1. ordered Mg₂Sn₀.₅Ge₀.₅O₄ (space group F4̄3m): PBEsol G_Hill 79.15 GPa, aggregate Young's modulus Y (VRH) 203.4 GPa, frequency of the highest optical mode at Γ in the computed cell 749.4 1/cm, mixing enthalpy with respect to Fd3̄m Mg₂GeO₄ and Fd3̄m Mg₂SnO₄ 11.91 meV atom⁻¹, Poisson's ratio from the Hill-averaged bulk and shear moduli 0.285, aggregate compressional wave velocity VP 7.553 km/s
2. CsGeO₆I (space group P312): PBEsol+D3(BJ) G_Hill 28.92 GPa, aggregate Young's modulus Y (VRH) 75.01 GPa, c11 165.2 GPa, c12 74.06 GPa, c13 21.59 GPa
3. Sr₂MgIn₃ (space group Cm): MACE-MPA-0 (machine-learned potential) G_Hill 18.63 GPa, aggregate Young's modulus Y (VRH) 46.09 GPa, Poisson's ratio from the Hill-averaged bulk and shear moduli 0.237, aggregate compressional wave velocity VP 3.300 km/s, S-wave velocity of the polycrystalline material 1.937 km/s, Debye temperature derived from elastic moduli 205.0 K
4. Hg₂ZnCd₃Se₆ (space group P1): Stillinger-Weber (force field) G_Hill 26.62 GPa, aggregate Young's modulus Y (VRH) 68.83 GPa, frequency of the highest optical mode at Γ in the computed cell 296.1 1/cm, mixing enthalpy with respect to Cc HgZn₂Se₃ and Cc HgCd₂Se₃ 4.044 meV atom⁻¹, Poisson's ratio from the Hill-averaged bulk and shear moduli 0.293, aggregate compressional wave velocity VP 3.722 km/s
5. Nb₃V₃C₂N₄ (space group P3m1): MACE-MPA-0 (machine-learned potential) G_Hill 73.66 GPa, aggregate Young's modulus Y (VRH) 202.7 GPa, c11 352.4 GPa, c12 241.2 GPa, c13 218.8 GPa, c33 390.3 GPa
6. Rb₂NaP (space group P6₃/mmc): PBEsol G_Hill 9.70 GPa, aggregate Young's modulus Y (VRH) 24.22 GPa, c11 33.00 GPa, c12 11.80 GPa, c13 9.98 GPa
7. CuAg₂In (space group I4/mmm): MACE-MPA-0 (machine-learned potential) G_Hill 13.57 GPa, aggregate Young's modulus Y (VRH) 38.57 GPa, c11 91.42 GPa, c12 89.58 GPa, c13 68.60 GPa, c33 95.96 GPa
8. NiPt2B3 (space group C2/m): PET-OMat-S (machine-learned potential) G_Hill 56.69 GPa, aggregate Young's modulus Y (VRH) 154.1 GPa, frequency of the highest optical mode at Γ in the computed cell 717.0 1/cm, mixing enthalpy with respect to R3̄m PtB and R3̄m NiB 12.92 meV atom⁻¹, Poisson's ratio from the Hill-averaged bulk and shear moduli 0.359, aggregate compressional wave velocity VP 4.587 km/s
9. Cs₂MnCl₅Br (space group I4mm): MACE-MPA-0 (machine-learned potential) G_Hill 4.98 GPa, aggregate Young's modulus Y (VRH) 11.78 GPa, c11 13.17 GPa, c12 2.56 GPa, c13 2.37 GPa, c33 14.83 GPa
10. MgCd3Te2S2 (space group Fmm2): PET-MAD-S 1.6 (machine-learned potential) G_Hill 15.10 GPa, aggregate Young's modulus Y (VRH) 40.87 GPa, frequency of the highest optical mode at Γ in the computed cell 315.0 1/cm, mixing enthalpy with respect to I4̄2m MgCd₃Te₄ and I4̄2m MgCd₃S₄ 41.54 meV atom⁻¹, Poisson's ratio from the Hill-averaged bulk and shear moduli 0.353, aggregate compressional wave velocity VP 3.722 km/s
11. BaMgS₂O₈ (space group R3̄): SevenNet-0+D3(BJ) (machine-learned potential) G_Hill 34.95 GPa, aggregate Young's modulus Y (VRH) 86.74 GPa, c11 114.9 GPa, c12 31.96 GPa, c13 37.84 GPa, c33 68.98 GPa
12. Rb₂ZnF₆ (space group Fm3̄m): PET-MAD-S 1.6 (machine-learned potential) G_Hill 9.12 GPa, aggregate Young's modulus Y (VRH) 23.61 GPa, c11 28.56 GPa, c12 14.33 GPa, c44 10.78 GPa, Poisson's ratio from the Hill-averaged bulk and shear moduli 0.294
13. Pb₃Sn₃Se₂Te₄ (space group C2/m): SevenNet-0 (machine-learned potential) G_Hill 19.46 GPa, aggregate Young's modulus Y (VRH) 50.02 GPa, Poisson's ratio from the Hill-averaged bulk and shear moduli 0.285, aggregate compressional wave velocity VP 3.034 km/s, S-wave velocity of the polycrystalline material 1.663 km/s, Debye temperature derived from elastic moduli 173.2 K
14. Mg2GeSiN4 (space group I-4): PBEsol G_Hill 86.76 GPa, aggregate Young's modulus Y (VRH) 221.8 GPa, c11 276.0 GPa, c12 98.49 GPa, c13 145.2 GPa
15. Y3Ru2Ni (space group P4/mmm): PET-OMat-S (machine-learned potential) G_Hill 39.00 GPa, aggregate Young's modulus Y (VRH) 103.3 GPa, c11 180.3 GPa, c12 56.92 GPa, c13 63.49 GPa, c33 158.1 GPa
16. Cu₂CdSnSSe₃ (space group Cm): MACE-MPA-0 (machine-learned potential) G_Hill 18.32 GPa, aggregate Young's modulus Y (VRH) 49.22 GPa, Poisson's ratio from the Hill-averaged bulk and shear moduli 0.343, aggregate compressional wave velocity VP 3.794 km/s, S-wave velocity of the polycrystalline material 1.853 km/s, Debye temperature derived from elastic moduli 213.7 K
17. BaCdCu₂Zn (space group I4̄m2): SevenNet-l3i5 (machine-learned potential) G_Hill 13.27 GPa, aggregate Young's modulus Y (VRH) 36.25 GPa, c11 57.91 GPa, c12 34.03 GPa, c13 41.45 GPa, c33 56.25 GPa
18. Na₃ReO₄ (space group I4̄2m): MACE-MPA-0 (machine-learned potential) G_Hill 17.24 GPa, aggregate Young's modulus Y (VRH) 45.43 GPa, c11 105.2 GPa, c12 24.93 GPa, c13 21.41 GPa, c33 50.79 GPa
19. ordered Y₃Sn₀.₅Si₀.₅C (space group Fm3̄m): MACE-MPA-0 (machine-learned potential) G_Hill 59.82 GPa, aggregate Young's modulus Y (VRH) 145.5 GPa, c11 168.7 GPa, c12 43.61 GPa, c44 58.06 GPa, Poisson's ratio from the Hill-averaged bulk and shear moduli 0.216
20. KCaP (space group P4/nmm): PET-MAD-S 1.6 (machine-learned potential) G_Hill 13.16 GPa, aggregate Young's modulus Y (VRH) 33.86 GPa, c11 56.36 GPa, c12 2.70 GPa, c13 19.51 GPa, c33 42.10 GPa
21. ordered HgSe₀.₇₅Te₀.₂₅ (space group P3m1): PET-MAD-S 1.6 (machine-learned potential) G_Hill 11.95 GPa, aggregate Young's modulus Y (VRH) 32.86 GPa, c11 60.49 GPa, c12 38.61 GPa, c13 30.11 GPa, c33 76.46 GPa
22. TaNb2Si2 (space group P4/mbm): PET-OMat-S (machine-learned potential) G_Hill 109.0 GPa, aggregate Young's modulus Y (VRH) 275.9 GPa, c11 341.0 GPa, c12 139.6 GPa, c13 128.7 GPa, c33 296.1 GPa
23. NaAsS₂ (space group Cc): PET-OMat-S (machine-learned potential) G_Hill 11.49 GPa, aggregate Young's modulus Y (VRH) 27.79 GPa, Poisson's ratio from the Hill-averaged bulk and shear moduli 0.209, aggregate compressional wave velocity VP 3.398 km/s, S-wave velocity of the polycrystalline material 2.061 km/s, Debye temperature derived from elastic moduli 232.3 K
24. Hf₃PtSe₈ (space group P3̄m1): rVV10 G_Hill 23.94 GPa, aggregate Young's modulus Y (VRH) 59.37 GPa, c11 118.3 GPa, c12 28.25 GPa, c13 14.58 GPa
25. Mn₇Al₂ (space group P3̄m1): PET-OMat-S (machine-learned potential) G_Hill 89.54 GPa, aggregate Young's modulus Y (VRH) 216.2 GPa, c11 273.1 GPa, c12 65.31 GPa, c13 37.92 GPa, c33 280.1 GPa
26. ordered RuAl₁.₇₅In₁.₂₅ (space group Cm): PBEsol G_Hill 62.68 GPa, aggregate Young's modulus Y (VRH) 157.2 GPa, frequency of the highest optical mode at Γ in the computed cell 387.7 1/cm, mixing enthalpy with respect to P42/mnm RuIn₃ and P42/mnm RuAl₃ 36.32 meV atom⁻¹, Poisson's ratio from the Hill-averaged bulk and shear moduli 0.254, aggregate compressional wave velocity VP 5.442 km/s
27. KNO₂ (potassium nitrite) (space group C2): PBEsol G_Hill 5.05 GPa, aggregate Young's modulus Y (VRH) 13.88 GPa, Poisson's ratio from the Hill-averaged bulk and shear moduli 0.374, aggregate compressional wave velocity VP 3.590 km/s, S-wave velocity of the polycrystalline material 1.612 km/s
28. Ca6GeO8 (space group Fm-3m): PBEsol G_Hill 73.02 GPa, aggregate Young's modulus Y (VRH) 180.3 GPa, c11 216.7 GPa, c12 61.43 GPa, c44 70.10 GPa
29. ScSn₂NbO₆ (space group Amm2): PET-OMAD-S (machine-learned potential) G_Hill 42.16 GPa, aggregate Young's modulus Y (VRH) 110.6 GPa, Poisson's ratio from the Hill-averaged bulk and shear moduli 0.311, aggregate compressional wave velocity VP 5.197 km/s, S-wave velocity of the polycrystalline material 2.719 km/s, Debye temperature derived from elastic moduli 378.2 K
30. NaAgC₂ (space group P4/mmm): MACE-MPA-0 (machine-learned potential) G_Hill 17.65 GPa, aggregate Young's modulus Y (VRH) 45.61 GPa, c11 43.33 GPa, c12 9.22 GPa, c13 11.40 GPa, c33 276.9 GPa
31. NaCl-type tin arsenide: PET-OMAD-S (machine-learned potential) G_Hill 29.37 GPa, aggregate Young's modulus Y (VRH) 77.20 GPa, c11 134.7 GPa, c12 36.55 GPa, c44 20.56 GPa, Poisson's ratio from the Hill-averaged bulk and shear moduli 0.314
32. AgPtCuAl (space group Pmmm): SevenNet-l3i5 (machine-learned potential) G_Hill 39.99 GPa, aggregate Young's modulus Y (VRH) 110.4 GPa, Poisson's ratio from the Hill-averaged bulk and shear moduli 0.380, aggregate compressional wave velocity VP 4.319 km/s, S-wave velocity of the polycrystalline material 1.901 km/s, Debye temperature derived from elastic moduli 260.5 K